Computed values

At the rev-vdW-DF2 level, the HCl(a) → Cl(a) + H(a) step on a tetragonal WSi2(112) slab with Si termination and a pre-existing F adlayer of 12.1 atoms per nm² (1.24 nm² cell) (remark: the layer has a lower arrangement that the search missed; the surface itself rearranges; the layer rearranges into a higher form than its reference, and a lower one may exist; the search may have missed a lower arrangement of the layer; may include a further rebuilding of the surface; the saddle is mainly another motion than the bond's breaking) shows a d(Cl–H) at the transition state for the bond being cleaved of 1.31 Å, a transition-state imaginary-mode wavenumber with immobile slab atoms, sign dropped of 69 1/cm, a Q_ads^TS (Bader, net) of 0.03 e and a ΔE_ZPE‡ for the forward reaction of -0.01 eV.

At the r2SCAN+rVV10 level, isolated Cd atom on substrate-free 1T-PtS2 single layer with a cross-layer S vacancy pair on nearest-neighbour top and bottom sites (at the transition state for passing through) shows a distance from the sheet's mid-plane of 1.51 Å, a QTAIM charge of Cd of 0.60 e, a Hirshfeld moment on Cd of 0.10 μB, a total spin moment of the cell of 0.0 μB, a minimum Cd–Pt distance of 2.59 Å and a structural deformation energy of the sheet of 2.29 eV.

At the one-shot HSE06 on r2SCAN+rVV10 orbitals and geometries level, an unsupported (010) nanosheet comprising 6 cationic layers of orthorhombic Pca21-HfO2 (polar axis c, with 2 × (O added as a peroxide) on each face per 26 Å² cell) (remark: not checked against measurements; the bare film is only metastable) shows an E_ads per O bound as peroxide (vs. bare film + O2, negative if favorable) of 0.290 eV and an ionisation potential shift relative to the clean slab (measured from the bulk valence band maximum, averaged over the two faces) of 1.05 eV.

At the r²SCAN level, Nb_{i} diffusion in vanadium nitride [P-6m2, No. 187] shows a Bader charge of Nb in the lowest-energy configuration of 1.80 e, a magnetic moment of Nb in the lowest-energy state of 0 μB, a relaxation volume in the lowest-energy state of 24.5 Å³, a minimum Nb-N distance in the ground state of 2.09 Å and a minimum Nb-V distance in the ground state of 2.67 Å.

According to r2SCAN+rVV10, the ligand transfer F* + SiFCl3 → Cl* + SiF2Cl2, which hands Cl to a top Zn atom (originally bonded to 4 F and 1 O) on fluorinated w-ZnO(10-10) (11.9 F/nm²) (1.34 nm² cell) (remark: the surface is metastable, as it has a lower form) has a new chlorine–zinc bond length in the product of 2.29 Å.

According to r²SCAN, an ordered alloy with Mo on 1 of 16 Cu sites in Cu [Fm-3m] (neutral Cu15Mo cell of symmetry Im-3m) (remark: good to about 1 Å³) has a volume change per Mo atom relative to the pure host of 5.7 Å³.

According to r2SCAN on r2SCAN+rVV10 geometries, a Cl atom (bonded to Ta) of intact adsorbed TaCl5 on pristine tungsten (110) substrate (coverage 0.88 per nm²) (remark: partly dissociated, with a bond stretched by over 18%; at best metastable, as a reacted form is lower; a charge-transfer final state, so the main line may lie higher) has a Q_Bader of Cl (final state, incl. core-hole charge) of 0.01 e and a number of electrons gained by the adsorbate on core-hole formation from Bader analysis, which overestimates the charge transfer of 0.86.

At the r2SCAN ΔSCF level, an In atom (neighbours O at 2.05, 2.08, 2.12, 2.18 and 2.21 Å; nearest metal In at 3.03 Å; 2.67 Å from the defect) at interstitial H (charge +1; as a hydroxyl; nearest metals In at 2.6 Å, In at 2.7 Å, In at 2.7 Å, Zn at 2.9 Å and Ga at 2.9 Å) in amorphous In-Ga-Zn oxide (In:Ga:Zn = 5:1:6) (remark: not checked against measurements; a learned potential made the glass; includes a lasting rearrangement of the glass; without the cell's charged background, about 0.2 eV higher per unit of positive charge) shows a ΔEB(In 3d) with respect to the pristine-film In average of -0.06 eV.